DFT results

PbSnMgSe$_{3}$ [#44]
functional: r2SCAN
cell volume per atom: 26.0 Å³/atom

BaSrTi$_{2}$O$_{6}$ [#160]
functional: PBEsol
elastic modulus C$_{33}$: 261.9 GPa
elastic modulus C$_{44}$: 45.80 GPa
Hill-averaged Poisson ratio: 0.300
aggregate compressional wave velocity V$_{P}$: 6.290 km/s
polycrystalline shear wave velocity: 3.362 km/s
elastic-constant Debye temperature T$_{D}$: 485.0 K

CoRuCuAl2 [P4mm], +1.8% shear strain between [001] and [100]
functional: r2SCAN
DOS near E$_{F}$ (about ±0.2 eV): 0.661 states/eV per atom
energy relative to the unstrained structure: 1.705 meV atom⁻¹
shearing stress: 2.468 GPa

YAgAl [#44]
functional: PBEsol
DOS near E$_{F}$ (about ±0.2 eV): 0.562 states/eV per atom
G$_{Hill}$: 43.44 GPa
Hill-averaged Young's modulus: 111.2 GPa
Hill-averaged Poisson ratio: 0.280
aggregate compressional wave velocity V$_{P}$: 4.894 km/s
polycrystalline shear wave velocity: 2.706 km/s

Ba2SrIrSe6 [Fm-3m]
functional: r2SCAN
cell volume per atom: 30.0 Å³/atom

FeIr$_{3}$ [#221]
functional: HSE03
calculated bandgap energy: 0.00 eV

ZrMo2SiC4 [P3m1], +0.5% biaxial strain in the (11-20) plane
functional: r2SCAN
DOS near E$_{F}$ (about ±0.2 eV): 0.323 states/eV per atom
energy relative to the unstrained structure: 0.552 meV atom⁻¹
average of the two in-plane principal stresses (tension taken as positive): 1.441 GPa

In$_{3}$Al$_{2}$As$_{2}$Sb$_{3}$ [#8], under biaxial strain of +1% in the (001) plane
functional: r2SCAN
energy relative to the unstrained structure: 1.708 meV atom⁻¹
average of the two in-plane principal stresses (tension taken as positive): 0.911 GPa

Al$_{4}$SnC$_{2}$Se [#187], using the Sc$_{4}$SnC$_{2}$Se cell parameters
functional: r2SCAN
DOS near E$_{F}$ (about ±0.2 eV): 0.195 states/eV per atom

Zr6Cr [R-3]
functional: r2SCAN
DOS near E$_{F}$ (about ±0.2 eV): 1.200 states/eV per atom

In$_{2}$Al$_{3}$P$_{4}$Sb [#44]
functional: PBEsol
frequency of the lowest Γ-point optical mode (negative values denote imaginary frequencies): 57.04 cm⁻¹

YRuIn5 [P4/mmm]
functional: TM
cell volume per atom: 22.3 Å³/atom